Calculated properties

| Crystal | Case | Functional | Remark | Ga 2p3/2 relative binding energy (substrate line set to zero) [eV] |
|---|---|---|---|---|
| bare (101̄0) face of GaN | surface Ga atom (bonded to 3 N, and to Pt of the adsorbate; level with the adsorbate-free surface's top heavy atom) beside reacted Pt(MeCp)Me3 (split into C8H13Pt (on Ga and N) and CH3 (on Ga)), at a coverage of 1.01/nm² | PBEsol ΔSCF on r²SCAN+rVV10 geometries | its lab check passed, but had no case like this; other products may be lower | -0.03 |